Computed values

oxygen vacancy (V_O) close to the interface between amorphous SiO$_{2}$ and amorphous InGaZnO$_{4}$ (model 2), z = 0.5 Å into a-SiO$_{2}$ (z = 0 at interface 2), bonding neighbors: 1 Si, 2 Zn by DFT-HSE06 (remark: one site in one model; a metastable level; includes a wider rearrangement of the stack; this method missed its lab check; includes rebonding) => vertical charge transition level above the VBM of amorphous InGaZnO$_{4}$ (charge 0 → +1) 0.49 eV, structural relaxation energy after vertical charging, q = 0 to q = +1 1.60 eV, configuration coordinate displacement ΔQ for the +1/0 transition 21.7 amu^½ Å